Computed values

formula	symmetry	case	theory	remark	result
ZrPt2Se6	C2/m	biaxial ε_∥ = +2.4%, (001) plane	DFT-LDA	-	calculated direct gap E_g,dir 0.528 eV
K2BaIrO4	I-4m2	biaxial ε_∥ = -1%, (001) plane	M06-SX	-	magnetic moment 0.00 Bohr magnetons per atom
CsCoS2	Immm	biaxial ε_∥ = -0.75%, (100) plane	DFT (PBEsol)	-	electronic DOS in a window of about ±0.2 eV centered on the Fermi energy 0.691 states/eV per atom; spin polarization ratio near the Fermi energy -33.85 %; maximum local spin moment 0.450 Bohr magnetons; E_strain 0.541 meV/atom; average in-plane stress (tensile positive) -0.351 GPa
TaCoNiAl5	Pmm2	-	r²SCAN+rVV10	-	formation energy from the elements -0.32 eV per atom
pyrite-type PbO2	Pa-3	+1% uniaxial strain along [111]	GAM	-	E_strain 0.564 meV/atom; axial stress under uniaxial loading (tensile positive) 1.526 GPa
Cd3MgS3Se	Amm2	-	DFT (PBEsol)	-	crystal density 4.439 g/cc; mean nearest-neighbor separation 2.514 Å; cell parameter a 4.145 Å; lattice parameter b 8.285 Å; unit-cell parameter c 11.69 Å; Mg-site bond length averaged over the 4 nearest neighbours 2.484 Å
C2H8ClN	C2/m	-	r²SCAN+D3(BJ)	-	average volume per atom 9.2 Å³/atom
Ti2S3	R-3c	at the lattice parameters of V2S3	DFT (r2SCAN)	-	mean nearest-neighbor separation 2.340 Å; Ti-site bond length averaged over the 6 nearest neighbours 2.357 Å
Ti2Mn4Al3	P-3m1	-	PBEsol+SOC	-	electronic DOS in a window of about ±0.2 eV centered on the Fermi energy 0.571 states/eV per atom; maximum local spin moment 1.465 Bohr magnetons; magnitude of the largest atomic orbital magnetic moment 0.038 Bohr magnetons
CdV2O6	Amm2	-	OFR2	doubtful	direction-averaged hole mass m_h (harmonic mean) 1.951 mₑ
BaMgCu	P4/nmm	biaxial ε_∥ = -1%, (001) plane	DFT (PBEsol)	doubtful	E_strain -0.026 meV/atom
RbTaP2O8	C2/m	-	DFT (r2SCAN)	-	average volume per atom 15.8 Å³/atom
PbGe4O9	C2	+2.4% uniaxial strain along [100]	HSEsol	-	calculated direct gap E_g,dir 5.286 eV
Co2B	I4/mcm	without spin polarization	AM05	doubtful: it includes the strain energy of another functional's geometry	total energy with respect to the ferromagnetically initialised solution 66.41 meV per Co atom
MgZrAu	P-62m	at the lattice parameters of MgZrPd	DFT (r2SCAN)	-	electronic DOS in a window of about ±0.2 eV centered on the Fermi energy 0.617 states/eV per atom
SeOH2	Pca21	-	HSE06+D3	-	calculated bandgap 3.20 eV
La2Bi2In2O	I4/mmm	-	HISS	without LO-TO splitting	highest optical phonon frequency at Γ 397 cm-1
TiFe2Zn	P4/mmm	-	DFT (PBEsol)	doubtful	magnetic moment 0.60 Bohr magnetons per atom
MgIn2SiN4	I-42m	-	MACE-MPA-0+D3(BJ) (machine-learned potential)	-	average volume per atom 12.9 Å³/atom
TaPt2Pd	Pmmn	biaxial ε_∥ = -0.8%, (001) plane	DFT (r2SCAN)	-	average volume per atom 15.3 Å³/atom
CsMg4SbAs2	P4/mmm	biaxial ε_∥ = -1%, (100) plane	hybrid DFT (HSE06)	-	calculated bandgap 1.55 eV
DyTlSe2	R-3m	-	AM05+U	doubtful: the run may have ended in a false, metastable or unconverged electronic or spin state	electronic DOS in a window of about ±0.2 eV centered on the Fermi energy 1.328 states/eV per atom; average Fermi velocity 1.045 10⁵ m/s; spin polarization ratio near the Fermi energy -87.35 %; maximum local spin moment 4.673 Bohr magnetons
MoWCoNi2Si4	C2	under 4 GPa pressure	PET-MAD-S 1.6 (machine-learned potential)	-	average volume per atom 13.7 Å³/atom
K2TaBr6	Fm-3m	[110] axis strained uniaxially by +1.2%	hybrid DFT (HSE06)	doubtful: the cell isn't fully relaxed	calculated bandgap 0.00 eV